DFT results

Q: What does PBEsol give for hcp Ag ((0001) plane strained biaxially by -0.5%) (remark: without LO-TO splitting)?
A: The ω_max(Γ) is 178 cm⁻¹.